Calculated properties

crystal, symmetry, case, theory, remark, result
Se4Ta2Te2W, #156, "S(Te) center (site 1 of 2), 1 of 8 replaced", hybrid DFT (HSE06), "doubtful: the cells may differ in a second way, such as a distortion that only some of them made, so their differences needn't come from the stated change", density of states within about 0.4 eV of the Fermi level 0.374 states/eV per atom
(110) FeTi4Zn surface, #123, film 6.2 angstroms in thickness, DFT (PBEsol), -, mean distance to the nearest neighbour 2.564 Å; distance between the film's outermost nuclei 4.107 Å; shortest distance between two atoms 2.405 Å
ordered Pb2SnSe2.5Te0.5, #156, "Sb(Pb) center (site 1 of 4), 1 of 12 replaced", PET-OMat-S (machine-learned potential), -, substitution energy 0.9 eV
GeSi2, #115, "neutral Ge(Si) center (site 4 of 5), 48-atom host supercell, Si-rich regime", DFT (LDA), doubtful: it includes the strain energy of another functional's geometry, formation energy -0.1 eV